Simulation summary

formula	symmetry	case	method	surface energy [J m⁻²]
NdMgSn	I4/mmm	(001) surface, ending in Nd over Sn	r2SCAN	0.7
VAuAl	P4/nmm	(100) surface, ending in half a plane of VAuAl over VAuAl	r2SCAN	1.7
Cu$_{2}$InSeS$_{2}$	Cc, #9	(010) surface, outermost layer CuS, subsurface InSe	r2SCAN	0.5
cerium nickel boride Ce$_{2}$Ni$_{5}$B$_{4}$	C2/m, #12	(110) surface, outermost layer B, subsurface Ni	r2SCAN	1.7
farringtonite-type cobalt orthophosphate	-	(011) surface, outermost layer O (out of PO), subsurface Co, O, P (out of PO) and O	r2SCAN+U	0.6
low-temperature Mn$_{4}$Al$_{11}$	-	(001) surface, outermost layer Mn, subsurface 2 Al	r2SCAN	1.4
CaGa$_{4}$ intermetallic	I4/mmm, #139	(112) surface, outermost layer Ga, subsurface CaGa$_{2}$	r2SCAN	0.6
potassium niobium sulfide KNbS$_{2}$	P6$_{3}$/mmc, #194	(10$\bar{1}$0) surface, outermost layer half a plane of KNb, subsurface S	r2SCAN	1.1
α-iron tetraphosphide	-	(010) surface, outermost layer 2 P, subsurface Fe, 2 P, 2 P, Fe, 2 P, 2 P and Fe	r2SCAN	1.5
VP$_{4}$ (vanadium tetraphosphide)	C2/c, #15	(001) surface, outermost layer 2 P, subsurface V	r2SCAN	0.9
HfGeS	P4/nmm	(100) surface, ending in half a plane of HfGeS over HfGeS	r2SCAN	1.2
ordered W$_{0.75}$Mo$_{0.25}$	Immm, #71	(011) surface, outermost layer half a plane of Mo, subsurface W	r2SCAN	3.8
Cd2ZnSe3	Imm2	(010) surface, ending in CdSe over ZnSe	r2SCAN+rVV10	0.5
Y3GaO6	Cmc21	(110) surface, ending in O over Y	r2SCAN	1.1
C$_{12}$H$_{12}$BIN$_{8}$Pb	P$\bar{1}$, #2	(010) surface, outermost layer I, subsurface N	r2SCAN+rVV10	0.2
AgPd(SO$_{4}$)$_{2}$	C2/m, #12	(112) surface, outermost layer O, subsurface O	r2SCAN	0.4
calcium cobalt nitride CaCoN$_{3}$	C2/m, #12	(010) surface, outermost layer CaCoN$_{3}$, subsurface CaCoN$_{3}$	r2SCAN	0.6
CeMnAsO	P4/nmm, #129	(101) surface, outermost layer Ce, subsurface MnO	r2SCAN	1.0
tungsten cobalt phosphide WCoP$_{2}$	P6$_{3}$/mmc, #194	(10$\bar{1}$4) surface, outermost layer P, subsurface P and W$_{2}$Co$_{2}$	r2SCAN	1.9
manganese indium zirconium sulfide MnIn$_{2}$Zr$_{2}$S$_{6}$	C2/m, #12	(10$\bar{1}$) surface, outermost layer 3 S, subsurface MnIn$_{2}$Zr$_{2}$	r2SCAN	0.4
indium tantalum fluoride InTaF$_{6}$	Fm$\bar{3}$m, #225	(100) surface, outermost layer F, subsurface InTaF$_{4}$	r2SCAN	0.0
YScO3	R-3	(10-11) surface, ending in O over Sc	r2SCAN	1.6
Zr$_{5}$AlPb$_{3}$ intermetallic	P6$_{3}$/mcm, #193	(10$\bar{1}$1) surface, outermost layer half a plane of Zr$_{2}$Al, subsurface Pb	r2SCAN	1.6
NiTa$_{2}$O$_{6}$ (nickel tantalate)	P4$_{2}$/mnm, #136	(100) surface, outermost layer 3 O, subsurface NiTa$_{2}$	r2SCAN+U	1.3